First-principles data

Within r2SCAN+U+rVV10, MnHgRbBr5 in C2/c is found to have an atomic volume of 33 A^3/atom.